Calculated properties

Calculations on a Ga atom (bonded to 4 O; 2.41 Å from the defect) at interstitial H (charge +1; as a hydroxyl; nearest metals Ga at 2.4 Å, Ga at 2.5 Å, Ga at 2.9 Å, Ga at 3.1 Å and Zn at 3.3 Å) in gallium zinc oxide (amorphous, 5 Ga per 1 Zn) with LAK on r2SCAN geometries (remark: such values missed their lab check; a learned potential made the glass) yield a ⁷¹Ga C_Q of -20.9 MHz.

With PBEsol on HSE06 geometries, we obtain for a pair made of a substitutional lanthanum impurity at the hafnium site and a substitutional lanthanum impurity at the hafnium site in baddeleyite-type HfO2 (charge -1, spin 1/2, about C1 symmetry, nucleus: La with 7 O at 2.20 to 2.54 Å, part of the defect, 2.54 Å from the atom with the most spin) (remark: this charge is never the stable one) an integrated spin magnetization in the atom's Voronoi volume of 0.005 electrons.

Calculations on polar orthorhombic (Pca21) ZrO2 with C on 3.12% of the anion sites and compensating vacancies on 3.12% of the O sites (stress-free, Zr32C2O60 cell) with r2SCAN+rVV10 (remark: not checked against measurements) yield a lattice parameter a of 5.244 angstrom, a cell parameter b of 5.088 angstrom and a cell parameter c of 5.106 angstrom.

With r²SCAN, we obtain for interstitial H in amorphous Al-Sn-Zn oxide (Al:Sn:Zn = 1:2:4) (charge +1, as a hydroxyl whose O is bonded to Zn at 2.01 Å, Zn at 2.07 Å, Sn at 2.21 Å, with the next O 1.61 Å from H) (remark: a learned potential made the glass; this method's wavenumbers just missed their lab check) an O-H stretching frequency in the harmonic approximation of 2892 cm⁻¹, a d(O–H) of 1.007 angstrom and a net Bader charge of H of 0.61 e.

With HSE06, we obtain for an oxygen vacancy near the a-SiO2/β-Ga2O3(010) interface (a-SiO2 side, 1.5 Å from interface 1, site with 2 Si nearest neighbors) (remark: one site in one model; a metastable level; includes a wider rearrangement of the stack; this method missed its lab check; includes rebonding) a ΔQ between the relaxed geometries of charge states +1 and 0 of 19.5 amu^½ Å.

With HSE06 on r2SCAN geometries, we obtain for a Zn atom (with a share of the trapped electrons; neighbours O at 1.96 and 1.98 Å; nearest metal Zn at 2.35 Å; 3.87 Å from the defect) at interstitial H (charge -1; as a hydroxyl; nearest metals Zn at 2.4 Å, Zn at 2.5 Å, Zn at 2.6 Å, Zn at 2.6 Å and Zn at 2.8 Å) in gallium zinc oxide (amorphous, 1 Ga per 5 Zn) (remark: such values missed their lab check; a learned potential made the glass; it may ionize in a larger cell; metals trap two of the electrons, and in HSE06 such forms are almost never as stable as charge +1; includes a lasting rearrangement of the glass) a C_Q(⁶⁷Zn) of 43.9 MHz and an EFG asymmetry parameter η of 0.17.

Calculations on the intermediate in the aqueous cleavage of the Ge-O bond of GeH(GeH3)2-OH (a cluster model of germanium) by acid hydrolysis with H3O⁺ (3 further explicit waters, etchant at 1 mol/L, associative path; at this point: adduct) with B3LYP-D4/C-PCM yield a Ge–O_LG distance (LG: leaving group) of 2.013 angstrom.

With HSE06 on r2SCAN geometries, we obtain for Fe_Al at the Al core of the 90° Shockley partial dislocation in cubic AlAs (space group F-43m, no. 216) (Burgers vector 1/6⟨112⟩, line along ⟨110⟩, glide plane (111), core structure: glide set, with the double-period reconstruction, one defect per 16.1 Å of line) (remark: the same calculation in r2SCAN missed its lab check in Si; includes the potential of a charged line, which depends on the cell) a segregation energy to the dislocation with E_F at VBM + 0.94 eV, sign chosen so that positive means attraction of 0.96 eV and a segregation energy to the dislocation with E_F at VBM + 1.68 eV, sign chosen so that positive means attraction of 0.06 eV.

Calculations on the reaction Si-O + HCl → Si-Cl + H-O of one molecule with one Si-O bond in glassy Al2SiO5 (lowest-lying among such bonds considered) with rev-vdW-DF2 on r2SCAN+rVV10 geometries (remark: barely checked against measurements; a learned potential made the glass; probably about 0.2 eV too low, to judge by coupled cluster on molecules; the search is unsure in glasses with a metal; the molecule may have easier ways to react; the attacked bond doesn't fully break; includes a lasting rearrangement of the glass) yield a transition-state energy relative to the gas-phase molecule and pristine glass of 1.07 eV.

Calculations on a substitutional calcium impurity at the aluminum site in Y3Al5O12 garnet (16a site, CN = 6 (O), d_avg = 1.92 Å) with HSE06 (remark: the host's gap may be too narrow; not checked against measurements) yield a (+/−) level relative to the valence band maximum of 0.89 eV and a (+/−) level's depth below the conduction band minimum of 5.40 eV.

Calculations on a surface O atom (bonded to 4 La; 0.9 Å below the adsorbate-free surface's top heavy atom) beside reacted SiCl4 (split into Cl3Si (on La and O) and Cl (on La)) on clean (0001) surface of hexagonal La2O3 (adsorption density 0.83 nm⁻²) with r2SCAN ΔSCF on r2SCAN+rVV10 geometries (remark: its lab check passed, but had no case like this; the substrate's O line converged slowly; other products may be lower; a little less sure, as it converged slowly) yield an oxygen 1s core-electron binding energy shift (ΔCEBE) from the same level in the substrate of -0.24 eV and a final-state component of the O 1s CLS (referenced to the substrate line) of 0.11 eV.

With r²SCAN, we obtain for Ge-site As at a perfect (undissociated) screw dislocation in cubic Ge (space group Fd-3m, no. 227) (Burgers vector 1/2⟨110⟩, line along ⟨110⟩, core structure: glide set, reconstructed with a double period, one defect per 16.1 Å of line) (remark: this method missed its lab check in Si; the clean core has a lower form, which was corrected for; the clean dislocation would itself be charged) a binding energy of the defect to the dislocation, positive for attraction, Fermi level 48% of the way from VBM to CBM, charge state 0 at the core vs +1 in the bulk of 0.23 eV.